First-principles data

Compound; System; Functional; Remark; Result
OH-terminated amorphous SiO2 (4.1 OH nm⁻²); reaction O-H* + Ru(C6H6)(chd) → O-Ru(C6H6)(chd·H)* (Ru(C6H6)(chd) = (benzene)(1,3-cyclohexadiene)ruthenium), 10 Pa gas pressure, 1.45 nm² cell; transition-state theory on HSE06-D3(BJ)//r²SCAN+rVV10; "r2SCAN+rVV10 missed its lab check on sticking probabilities; a lower path may exist; one patch of a glass that a learned potential made; the slab has a lower form"; "Arrhenius activation energy of the surface reaction starting from the adsorbed state at 250 °C 0.74 eV; log10 of the first-order rate constant for reaction of the adsorbed species, in s⁻¹, at 250 °C 5.4; log10(k_−1/s⁻¹) for the reverse step at 250 °C 5.2; log10 of the site-normalized forward reaction rate in s⁻¹ at 250 °C, treating the reaction as irreversible 1.8"
TiN(100) (clean surface); "reaction [CHO2]* + Ru(EtCp)2 → EtCp* + [CHO2]Ru(EtCp)* (Ru(EtCp)2 = bis(ethylcyclopentadienyl)ruthenium) at a full inhibitor layer of HCOOH (bound by HCOOH → CHO2* + ½ H2; 5.6 per nm²), 10 Pa gas pressure, 1.78 nm² cell"; transition-state theory on r²SCAN+rVV10; "not checked against measurements; from a constrained structure, not a true saddle; with estimated vibrations"; "Arrhenius activation energy of the surface reaction starting from the adsorbed state at 250 °C 3.80 eV; log10(A / s⁻¹) for the reaction from the adsorbed state at 250 °C 13.5; log10 of the first-order rate constant for reaction of the adsorbed species, in s⁻¹, at 250 °C -23.1; log10 of the reactive sticking probability at 250 °C -34.3"
amorphous Si3N4 with 4.3 NH2 and 4.3 NH per nm²; "reaction [C5H7O2]* + Mo(cht)(CO)3 → [C5H7O2]Mo(cht)(CO)2* + CO (Mo(cht)(CO)3 = tricarbonyl(cycloheptatriene)molybdenum) at a full inhibitor layer of acetylacetone (enol) (bound by Hacac + NH2* → C5H7O2* + NH3; 3.4 per nm²), 1.16 nm² cell, gas at 10 Pa"; transition-state theory on HSE06-D3(BJ)//r²SCAN+rVV10; "not checked against measurements; an unconfirmed saddle; its edge-sharing tetrahedra may be unusually reactive; one patch of a glass that a learned potential made; the slab has a lower form; with estimated vibrations"; "Arrhenius activation energy of the surface reaction starting from the adsorbed state at 250 °C 1.44 eV; log10 of the first-order rate constant for reaction of the adsorbed species, in s⁻¹, at 250 °C -0.7; log10(k_−1/s⁻¹) for the reverse step at 250 °C 8.3; log10 of the reactive sticking probability at 250 °C -13.4"
OH-terminated amorphous HfO2 (6.7 OH nm⁻²); reaction OH* + Hacac → acac* + H2O (Hacac = acetylacetone (enol)), 10 Pa gas pressure, 1.19 nm² cell; transition-state theory on r²SCAN+rVV10; "this method missed its lab check on sticking probabilities; one patch of a glass that a learned potential made"; "Arrhenius activation energy of the surface reaction starting from the adsorbed state at 250 °C 0.34 eV; log10(A / s⁻¹) for the reaction from the adsorbed state at 250 °C 12.8; log10 of the first-order rate constant for reaction of the adsorbed species, in s⁻¹, at 250 °C 9.5; log10(k_−1/s⁻¹) for the reverse step at 250 °C 10.5; log10 of the reactive sticking probability at 250 °C 0.0"
OH-terminated amorphous Al2O3 (7.2 OH nm⁻²); "reaction O-H* + MoF6 → O-MoF5* + HF at a full inhibitor layer of acetic acid (bound by AcOH + OH* → C2H3O2* + H2O; 5.4 per nm²), 10 Pa gas pressure, 1.11 nm² cell"; transition-state theory on optB88-vdW//r²SCAN+rVV10; "not checked against measurements; from a constrained structure, not a true saddle; its electronic state is in doubt; one patch of a glass that a learned potential made; the constraint may raise the top; the reference layer relaxed to a lower form; the slab has a lower form; the true top may be higher; with estimated vibrations"; "Arrhenius activation energy of the surface reaction starting from the adsorbed state at 400 °C 2.85 eV; log10 of the first-order rate constant for reaction of the adsorbed species, in s⁻¹, at 400 °C -8.1; log10 of the reactive sticking probability at 400 °C -23.0"
clean W(110) surface; "reaction Ru(EtCp)2 → C14H17Ru* + H* (by C-H scission; Ru(EtCp)2 = bis(ethylcyclopentadienyl)ruthenium) at a full inhibitor layer of butanal (bound by butanal → C4H7O* + ½ H2; 4.0 per nm²), 10 Pa gas pressure, 1.48 nm² cell"; transition-state theory on optB88-vdW//r²SCAN+rVV10; "not checked against measurements; with estimated vibrations"; "Arrhenius activation energy of the surface reaction starting from the adsorbed state at 250 °C 2.04 eV; log10 of the first-order rate constant for reaction of the adsorbed species, in s⁻¹, at 250 °C -7.0; log10(k_−1/s⁻¹) for the reverse step at 250 °C 6.5; log10 of the reactive sticking probability at 250 °C -17.9"
clean Ru(0001) surface; "reaction HfCl4 → HfCl3* + Cl* at a full inhibitor layer of C6H6 (bound by C6H6 → C6H6*; 2.5 per nm²), 10 Pa gas pressure, 1.57 nm² cell"; transition-state theory on r²SCAN+rVV10; "not checked against measurements; the inhibitors move aside, over an unknown barrier; with estimated vibrations"; "Arrhenius activation energy of the surface reaction starting from the adsorbed state at 250 °C 0.63 eV; log10(A / s⁻¹) for the reaction from the adsorbed state at 250 °C 12.0; log10 of the first-order rate constant for reaction of the adsorbed species, in s⁻¹, at 250 °C 5.9; log10(k_−1/s⁻¹) for the reverse step at 250 °C 7.5; log10 of the site-normalized forward reaction rate in s⁻¹ at 250 °C, treating the reaction as irreversible -2.0"